According to r²SCAN, the recoil ejection of AlF from the surface of reconstructed F-terminated a-Al2O3 surface (kick along the outward surface normal applied to AlF as a unit, bridging ligands included, 4 Al-O, 1 Al-F and 1 F-Al surface bonds, Al 2.99 Å beneath the topmost atom, 1.11 nm² supercell, T = 0 K) (remark: not checked against measurements; a learned potential made the glass) has an unrelaxed binding energy of AlF (cost of removal as a neutral unit, all atoms fixed) of 13.43 eV. At the r2SCAN+rVV10 level, the reaction O-Cu(acac)* + N2H4 → O-Cu(NHNH2)* + Hacac (co-reactant's ligand exchange; following O-H* + Cu(acac)2 → O-Cu(acac)* + Hacac; the grafted Cu is bonded to one O of the surface) on α-cristobalite SiO2(101) with single silanols (one OH per surface Si) at 4.9 per nm² (surface cell area 1.63 nm²) (remark: not checked against measurements) shows an adsorption energy prior to reaction, negative for binding of -1.44 eV, a reaction energy with both reactants and products at infinite separation of 0.42 eV, a reaction energy at the most stable site found, from separated reactants to separated products of 0.33 eV, a pre-desorption reaction energy, from separated reactants to adsorbed products of 0.10 eV and a desorption energy of the gas-phase product of 0.32 eV. According to DD-r2SCAN, a Sr–N defect pair (Sr_Hf–N_O) in monoclinic HfO2 (P21/c) (lowest-energy structure taken separately for each charge) (remark: the supercell may bias an open shell's anisotropy; not checked against measurements) has a gradient of formation energy against tensile biaxial strain, (001) plane, charge +2, p-type limit (EF at VBM) of -204 meV/% and a rate of change of formation energy with axial tensile strain, stress applied along [100] only, charge +2, electron chemical potential at the valence band maximum of -26 meV/%. At the HSE level, a Si vacancy near the interface in a HfO2/SiO2/Si(001) stack (in Si, 4.4 Å from interface 1 (upper Si(001) face in contact with SiO2), site coordinated by 4 Si) (remark: one site in one model; the defect moves or rebonds away from this site; a nearby site is lower; a lower state of another sort isn't counted; not converged with the cell's size; a broken-symmetry spin state; this method missed its lab check) shows a Fermi energy relative to the Si VBM at which charge states +2 and 0 are equally stable of 0.15 eV, a trap level depth Ec − Et for the +2/0 transition, relative to Ec of silicon of 0.98 eV, an Et − Ev (+2/0), a-SiO2 of 4.12 eV, a trap depth below the conduction band of amorphous SiO2, +2/0 transition of 3.36 eV, an Et − Ev (+2/0), a-HfO2 of 3.36 eV and a trap depth below the conduction band of amorphous HfO2, +2/0 transition of 2.20 eV.